Simulation summary

* uncoated NiAl(110) substrate, ordered monolayer of the thiol C6H5F9S (R-SH → RS* + ½ H2, R = 1H,1H,2H,2H-perfluorohexyl), 2.89 molecules per nm², 1 per cell: BEEF-vdW on rev-vdW-DF2 geometries (remark: not checked against measurements) reaction energy per molecule (from the uncoated surface and the gas, negative if favourable) -1.27 eV, work function of the uncoated surface 4.91 eV
* bare (111)-oriented iridium surface, ordered monolayer of the phosphonic acid C12H27O3P (R-PO(OH)2 → RPO3* + H2, R = dodecyl), 4.49 molecules per nm², 2 per cell: BEEF-vdW on rev-vdW-DF2 geometries (remark: not checked against measurements; a thicker slab probably binds a little more strongly) reaction energy per molecule (from the uncoated surface and the gas, negative if favourable) -1.05 eV
* bare tetragonal SrTiO3(001), TiO2-ended, ordered monolayer of the sulfonic acid C18H38O3S (R-SO3H → RSO3* + H*, R = octadecyl, H* on a surface anion), 3.3 molecules per nm², 1 per cell: r2SCAN+rVV10 on rev-vdW-DF2 geometries (remark: not checked against measurements) reaction energy per molecule (from the uncoated surface and the gas, negative if favourable) -4.49 eV
* bare Pd(111), ordered monolayer of the carboxylic acid C9H18O2 (R-COOH → RCOO* + ½ H2, R = octyl), 4.36 molecules per nm², 2 per cell: rev-vdW-DF2 (remark: not checked against measurements; r2SCAN+rVV10's magnetism here may be an artefact) reaction energy per molecule (from the uncoated surface and the gas, negative if favourable) -0.90 eV, reaction energy per area (from the uncoated surface and the gas, negative if favourable) -3.9 eV/nm², work function of the uncoated surface 5.56 eV